First-principles data

Q: What does DFT (r2SCAN) give for orthorhombic BaPd$_{5}$Si$_{3}$ [Cmcm, #63]?
A: The interband part of Im ε(ω) at a photon energy of 0.5 eV is 57, the interband part of Im ε(ω) at a photon energy of 0.75 eV is 50, the interband part of Im ε(ω) at a photon energy of 1 eV is 35, the interband part of Im ε(ω) at a photon energy of 1.25 eV is 28, the interband part of Im ε(ω) at a photon energy of 1.5 eV is 24 and the interband part of Im ε(ω) at a photon energy of 2 eV is 15.

Q: What does r²SCAN+rVV10 give for thallium calcium cerium selenide (Tl3Ca2CeSe6) [C2/m]?
A: The interband part of Im ε(ω) at a photon energy of 3 eV is 2.3 and the interband part of Im ε(ω) at a photon energy of 5 eV is 14.

Q: What does DFT (r2SCAN) give for orthorhombic Ba$_{2}$Pd$_{5}$Ga$_{4}$ [Fmmm, #69]?
A: The interband part of Im ε(ω) at a photon energy of 0.5 eV is 81, the interband part of Im ε(ω) at a photon energy of 0.75 eV is 75, the interband part of Im ε(ω) at a photon energy of 1 eV is 44, the interband part of Im ε(ω) at a photon energy of 1.25 eV is 25, the interband part of Im ε(ω) at a photon energy of 1.5 eV is 16 and the interband part of Im ε(ω) at a photon energy of 2 eV is 11.

Q: What does DFT (r2SCAN) give for tetragonal Y$_{2}$Pt$_{3}$InGa$_{4}$ [P-4m2, #115]?
A: The interband part of Im ε(ω) at a photon energy of 3 eV is 10 and the interband part of Im ε(ω) at a photon energy of 5 eV is 7.4.

Task: estimate the DFT (r2SCAN) result for monoclinic Ag$_{2}$ZnGa$_{3}$ [C2/m, #12].
Answer: interband part of Im ε(ω) at a photon energy of 3 eV 9.1 and interband part of Im ε(ω) at a photon energy of 5 eV 3.2

Task: estimate the DFT (r2SCAN) result for Zr4NiAu [P4/mcc].
Answer: interband part of Im ε(ω) at a photon energy of 0.5 eV 150, interband part of Im ε(ω) at a photon energy of 0.75 eV 78, interband part of Im ε(ω) at a photon energy of 1 eV 60, interband part of Im ε(ω) at a photon energy of 1.25 eV 39, interband part of Im ε(ω) at a photon energy of 1.5 eV 28 and interband part of Im ε(ω) at a photon energy of 2 eV 19

Q: What does DFT (r2SCAN) give for orthorhombic NiAgIn [Cmcm, #63]?
A: The interband part of Im ε(ω) at a photon energy of 0.5 eV is 41, the interband part of Im ε(ω) at a photon energy of 0.75 eV is 13, the interband part of Im ε(ω) at a photon energy of 1 eV is 11, the interband part of Im ε(ω) at a photon energy of 1.25 eV is 13, the interband part of Im ε(ω) at a photon energy of 1.5 eV is 13 and the interband part of Im ε(ω) at a photon energy of 2 eV is 12.

Q: What does DFT (r2SCAN) give for tetragonal Fe$_{4}$Pd$_{5}$Pt [P4/mmm, #123]?
A: The interband part of Im ε(ω) at a photon energy of 0.5 eV is 67, the interband part of Im ε(ω) at a photon energy of 0.75 eV is 34, the interband part of Im ε(ω) at a photon energy of 1 eV is 30, the interband part of Im ε(ω) at a photon energy of 1.25 eV is 30, the interband part of Im ε(ω) at a photon energy of 1.5 eV is 29 and the interband part of Im ε(ω) at a photon energy of 2 eV is 22.